Simulation summary

According to r2SCAN+rVV10, RuAgF6 (R-3) has a mass per unit volume of 4.84 g/cm^3, an energy relative to the most stable decomposition products of -73 meV per atom and a crystal binding energy relative to isolated atoms of 3.75 eV/atom.